{"compound": "Pd6PtAu", "space_group": "C2/m", "method": "r²SCAN", "stiffness matrix element C11 [GPa]": 261, "stiffness matrix element C12 [GPa]": 166, "stiffness matrix element C13 [GPa]": 140, "stiffness matrix element C22 [GPa]": 236, "stiffness matrix element C23 [GPa]": 169, "stiffness matrix element C33 [GPa]": 256}
{"compound": "K3Mn4F12", "space_group": "Im-3m", "method": "r²SCAN+U", "stiffness matrix element C11 [GPa]": 125, "stiffness matrix element C12 [GPa]": 57.4, "stiffness matrix element C44 [GPa]": 29.4}
{"compound": "ordered CdTe0.25Se0.25S0.5", "space_group": "I-42m", "method": "r²SCAN+rVV10", "stiffness matrix element C11 [GPa]": 66.4, "stiffness matrix element C12 [GPa]": 49.4, "stiffness matrix element C13 [GPa]": 49.1, "stiffness matrix element C33 [GPa]": 64.3, "stiffness matrix element C44 [GPa]": 20.8, "stiffness matrix element C66 [GPa]": 22.7}
{"compound": "La2TeO6", "space_group": "P212121", "method": "r²SCAN", "stiffness matrix element C44 [GPa]": 40.2, "stiffness matrix element C55 [GPa]": 51.0, "stiffness matrix element C66 [GPa]": 60.4}
{"compound": "Ga2Al4O9", "space_group": "P-3c1", "method": "r²SCAN", "stiffness matrix element C11 [GPa]": 467, "stiffness matrix element C12 [GPa]": 172, "stiffness matrix element C13 [GPa]": 127, "stiffness matrix element C33 [GPa]": 458, "stiffness matrix element C44 [GPa]": 123, "stiffness matrix element C14 [GPa]": 21.8}
{"compound": "Ni4Pt4Ga", "space_group": "I4/mmm", "method": "r²SCAN", "stiffness matrix element C11 [GPa]": 368, "stiffness matrix element C12 [GPa]": 134, "stiffness matrix element C13 [GPa]": 183, "stiffness matrix element C33 [GPa]": 312, "stiffness matrix element C44 [GPa]": 122, "stiffness matrix element C66 [GPa]": 53.6}
{"compound": "Zr2CTe", "space_group": "P63/mmc", "method": "r²SCAN", "stiffness matrix element C11 [GPa]": 253, "stiffness matrix element C12 [GPa]": 76.9, "stiffness matrix element C13 [GPa]": 86.7, "stiffness matrix element C33 [GPa]": 272, "stiffness matrix element C44 [GPa]": 111}
{"compound": "orthorhombic MnGeN2", "method": "r²SCAN", "stiffness matrix element C11 [GPa]": 262, "stiffness matrix element C12 [GPa]": 116, "stiffness matrix element C13 [GPa]": 99.5, "stiffness matrix element C22 [GPa]": 274, "stiffness matrix element C23 [GPa]": 115, "stiffness matrix element C33 [GPa]": 308}
{"compound": "SrCa6Zn2", "space_group": "C2/m", "method": "r²SCAN", "stiffness matrix element C11 [GPa]": 38.8, "stiffness matrix element C12 [GPa]": 13.5, "stiffness matrix element C13 [GPa]": 10.4, "stiffness matrix element C22 [GPa]": 38.2, "stiffness matrix element C23 [GPa]": 11.5, "stiffness matrix element C33 [GPa]": 39.4}
{"compound": "Ni3Pt3Al2", "space_group": "Pmmm", "method": "r²SCAN", "stiffness matrix element C44 [GPa]": 130, "stiffness matrix element C55 [GPa]": 128, "stiffness matrix element C66 [GPa]": 143}
{"compound": "Cu2GaSeS2", "space_group": "Cc", "method": "r²SCAN", "stiffness matrix element C11 [GPa]": 129, "stiffness matrix element C12 [GPa]": 59.4, "stiffness matrix element C13 [GPa]": 53.1, "stiffness matrix element C22 [GPa]": 126, "stiffness matrix element C23 [GPa]": 55.5, "stiffness matrix element C33 [GPa]": 134}
{"compound": "Ta2VC3", "space_group": "C2/m", "method": "r²SCAN", "stiffness matrix element C44 [GPa]": 243, "stiffness matrix element C55 [GPa]": 238, "stiffness matrix element C66 [GPa]": 209, "stiffness matrix element C15 [GPa]": -32.8, "stiffness matrix element C25 [GPa]": 16.6, "stiffness matrix element C35 [GPa]": -8.7}
{"compound": "ordered Mg0.2Hg0.8Te", "space_group": "P3m1", "method": "r²SCAN+rVV10", "stiffness matrix element C11 [GPa]": 59.9, "stiffness matrix element C12 [GPa]": 36.6, "stiffness matrix element C13 [GPa]": 28.0, "stiffness matrix element C33 [GPa]": 70.8, "stiffness matrix element C44 [GPa]": 10.4, "stiffness matrix element C14 [GPa]": 0.0}
{"compound": "Fe4Ir", "space_group": "I4/m", "method": "r²SCAN", "stiffness matrix element C11 [GPa]": 302, "stiffness matrix element C12 [GPa]": 147, "stiffness matrix element C13 [GPa]": 164, "stiffness matrix element C33 [GPa]": 298, "stiffness matrix element C44 [GPa]": 122, "stiffness matrix element C66 [GPa]": 76.4}
{"compound": "Ba2SrYSe4", "space_group": "P2/m", "method": "r²SCAN+rVV10", "stiffness matrix element C11 [GPa]": 89.1, "stiffness matrix element C12 [GPa]": 25.9, "stiffness matrix element C13 [GPa]": 38.2, "stiffness matrix element C22 [GPa]": 88.1, "stiffness matrix element C23 [GPa]": 39.4, "stiffness matrix element C33 [GPa]": 84.0}
{"compound": "BaGaF5", "space_group": "P21", "method": "r²SCAN", "stiffness matrix element C44 [GPa]": 26.1, "stiffness matrix element C55 [GPa]": 25.7, "stiffness matrix element C66 [GPa]": 21.9, "stiffness matrix element C15 [GPa]": -0.6, "stiffness matrix element C25 [GPa]": -0.7, "stiffness matrix element C35 [GPa]": 2.2}